orthorhombic Zr6Se3S (space group Amm2) was studied in HSE06+D3(BJ), where its mixing energy relative to Zr3Se2 and Zr3S2 in the I4/mmm structure equals 10.47 meV per atom.